TiWN2 (P-3m1), at 15 GPa | revPBE (remark: doubtful) | mean Fermi velocity: 4.108 10⁵ m/s
TaSbO5 (I4mm) | DFT (PBE) | lowest optical phonon at the zone centre (negative if imaginary): -147.9 cm⁻¹
LiSiNO (Pca21), -3.6% uniaxial strain along [010], other dimensions held | DFT (PBE) | electron effective mass: 0.49 electron masses
Tb2Fe3GaSn4 (Cmc21) | DFT (PBE) | formation energy: -0.22 eV per atom
TiCrO3 (R32), +3% biaxial strain in the (0001) plane, other dimensions held | DFT (PBE) (remark: doubtful) | density of states within about 0.2 eV of the Fermi level: 0.332 states/eV per atom | spin polarisation near the Fermi level: -60.83 %
SnTiN2 (R-3m) | DFT (PBE) | volume: 12.5 Å³ per atom
In2GaAlO6 (Cm) | DFT (PBEsol) | calculated band gap: 1.71 eV
Ti2NbN3 (P-3m1), -1.5% biaxial strain in the (0001) plane, other dimensions held | DFT (PBEsol) | density of states within about 0.2 eV of the Fermi level: 0.438 states/eV per atom
MoW3S2Se6, 2D sheet, -1.5% biaxial strain in its plane | DFT (PBE) (remark: doubtful) | electron affinity: 3.47 eV
NaCuMgTe2 (P-4m2) | DFT (PBEsol) (remark: without LO-TO splitting) | highest zone-center phonon: 288 cm⁻¹
PtSiCSn (P3m1) | rev-vdW-DF2 | density: 9.035 g/cm³ | mean distance to the nearest neighbour: 2.139 Å | lattice constant a: 3.267 Å | lattice constant c: 14.08 Å | mean distance from the Pt site to its first shell of neighbours: 2.430 Å
WMoO6 (P21/m) | hybrid DFT (HSE06) | calculated smallest direct gap: 3.144 eV